Computed values

Calculations on Cu_Pt (site 1 of 4) in trigonal RuRh₄Pt₇ (P3̄m1, #164) (14.3% Cu doping) with DFT-LDA yield a density of states N(E) averaged over approximately EF ± 0.4 eV of 1.391 states/eV per atom.
With r2SCAN meta-GGA, we obtain for Hᵢ⁰ in monoclinic Zr₂Ta₂WC₅ (C2/m, #12) (periodic cell with 30 atoms) a density of states N(E) averaged over approximately EF ± 0.4 eV of 0.250 states/eV per atom.